At the PET-OMAD-S (machine-learned potential) level, cubic Ta3Ir in Pm-3n, no. 223 shows a longitudinal speed of sound in a polycrystal of 4.633 km/s, a transverse speed of sound in a polycrystal of 2.523 km/s and an elastic Debye temperature of 327.7 K.
At the PET-OMAD-S (machine-learned potential) level, sulvanite-type Cu3VTe4 in P-43m shows a longitudinal speed of sound in a polycrystal of 2.761 km/s, a transverse speed of sound in a polycrystal of 1.497 km/s and an elastic Debye temperature of 170.9 K.
According to DFT (PBEsol), tetragonal Sc6Ru2Li3Ag in I4mm, no. 107 has a longitudinal speed of sound in a polycrystal of 4.527 km/s, a transverse speed of sound in a polycrystal of 2.586 km/s and an elastic Debye temperature of 321.5 K.
At the DFT (PBEsol) level, orthorhombic Ta2MoAsP2 in Amm2, no. 38 shows a longitudinal speed of sound in a polycrystal of 5.986 km/s, a transverse speed of sound in a polycrystal of 3.465 km/s and an elastic Debye temperature of 458.8 K.
At the PET-OMAD-S (machine-learned potential) level, CaF2 in Fm-3m (started as fluorite) shows a longitudinal speed of sound in a polycrystal of 6.570 km/s, a transverse speed of sound in a polycrystal of 3.651 km/s and an elastic Debye temperature of 511.4 K. As measured, it has a longitudinal speed of sound of 6.66 km/s (fluorite, polycrystal), a transverse speed of sound of 3.66 km/s (fluorite, polycrystal) and a Debye temperature of 470 K (calorimetric, Debye fit near T = 0.3 theta).
At the MACE-MPA-0 (machine-learned potential) level, cubic YScIrZn in F-43m, no. 216 shows a longitudinal speed of sound in a polycrystal of 3.948 km/s, a transverse speed of sound in a polycrystal of 1.667 km/s and an elastic Debye temperature of 208.5 K.
At the DFT (PBEsol) level, tetragonal ordered ZrTiSi0.25Ge0.75 in I4mm, no. 107 shows a longitudinal speed of sound in a polycrystal of 5.911 km/s, a transverse speed of sound in a polycrystal of 3.127 km/s and an elastic Debye temperature of 400.7 K.
At the DFT (PBEsol) level, monoclinic ordered Sc0.4In0.2Al0.2Ga0.2N in Cm, no. 8 shows a longitudinal speed of sound in a polycrystal of 7.904 km/s, a transverse speed of sound in a polycrystal of 4.559 km/s and an elastic Debye temperature of 686.6 K.
According to DFT (PBEsol), tetragonal FeCo2Pt in P4/mmm, no. 123 has a longitudinal speed of sound in a polycrystal of 5.410 km/s, a transverse speed of sound in a polycrystal of 2.957 km/s and an elastic Debye temperature of 429.4 K.
According to DFT (PBEsol), orthorhombic Ba2MgInZn2Ga4 in C222, no. 21 has a longitudinal speed of sound in a polycrystal of 4.051 km/s, a transverse speed of sound in a polycrystal of 2.449 km/s and an elastic Debye temperature of 283.6 K.
According to PET-OMat-S (machine-learned potential), cubic NaLi2P in Fm-3m, no. 225 has a longitudinal speed of sound in a polycrystal of 6.360 km/s, a transverse speed of sound in a polycrystal of 3.788 km/s and an elastic Debye temperature of 503.8 K.
At the MACE-MPA-0 (machine-learned potential) level, Al3GaAs2Sb2 in C2 shows a longitudinal speed of sound in a polycrystal of 4.767 km/s, a transverse speed of sound in a polycrystal of 2.604 km/s and an elastic Debye temperature of 290.4 K.